Computed values

HSE06 with spin-orbit coupling where it matters, at 300 K predicts that MgBe3Te4 (I-42m) has a density-of-states mass of the holes in HSE06 of 0.50 mₑ.

HSE06 with spin-orbit coupling where it matters, at 300 K predicts that Be5TeS4 (P21) (carriers: holes) has a density-of-states mass of the holes in HSE06 of 0.83 mₑ.

HSE06 with spin-orbit coupling where it matters, at 300 K predicts that AgSi2H2Br (P21/m) has a density-of-states mass of the holes in HSE06 of 2.00 mₑ.

HSE06 with spin-orbit coupling where it matters, at 300 K gives LuAuO2 (R-3m) a density-of-states mass of the holes in HSE06 of 3.50 mₑ.

HSE06 with spin-orbit coupling where it matters, at 300 K predicts that AgMgInSe3 (Cm) has a density-of-states mass of the holes in HSE06 of 2.24 mₑ.

HSE06 with spin-orbit coupling where it matters, at 300 K gives GePH4Cl3 (R3m) a density-of-states mass of the holes in HSE06 of 0.29 mₑ.

HSE06 with spin-orbit coupling where it matters, at 300 K gives Cu2BeSiSe2S2 (Pc) (carriers: holes) a density-of-states mass of the holes in HSE06 of 0.83 mₑ.

HSE06 with spin-orbit coupling where it matters, at 300 K predicts that Cu2MgGeSe4 (I-4) (carriers: holes) has a density-of-states mass of the holes in HSE06 of 1.00 mₑ.

HSE06 with spin-orbit coupling where it matters, at 300 K gives Cd3TeSe2 (Fdd2) a density-of-states mass of the holes in HSE06 of 0.73 mₑ.

HSE06 with spin-orbit coupling where it matters, at 300 K gives Mg2Be6Te3Se5 (P1) a density-of-states mass of the holes in HSE06 of 0.57 mₑ.

HSE06 with spin-orbit coupling where it matters, at 300 K gives InAl3P4 (P-43m) a density-of-states mass of the holes in HSE06 of 1.55 mₑ.

HSE06 with spin-orbit coupling where it matters, at 300 K predicts that Mg3In2AlP3Se2S (Pmc21) has a density-of-states mass of the holes in HSE06 of 1.16 mₑ.

HSE06 with spin-orbit coupling where it matters, at 300 K gives Ag2Ga2Te3Se (C2) a density-of-states mass of the holes in HSE06 of 0.35 mₑ.

HSE06 with spin-orbit coupling where it matters, at 300 K gives Al3AsS3 (Pc) a density-of-states mass of the holes in HSE06 of 5.20 mₑ.

HSE06 with spin-orbit coupling where it matters, at 300 K predicts that CdZn3Be4Se8 (P-42m) (carriers: holes) has a density-of-states mass of the holes in HSE06 of 0.45 mₑ.